Simulation summary

crystal & symmetry & functional & upper limit of the Fermi level under n-type doping, measured down from the CBM [eV] & E$_{F}$ − E$_{V}$ at the p-type doping limit [eV] & larger of the doping-limit offsets E$_{C}$ − E$_{lim}$(n) and E$_{lim}$(p) − E$_{V}$ [eV] \\
\hline
CsSmCdTe3 & Cmcm & the study of doping limits (r²SCAN+rVV10, against HSE06's band edges) & 0.29 & -0.08 & 0.29 \\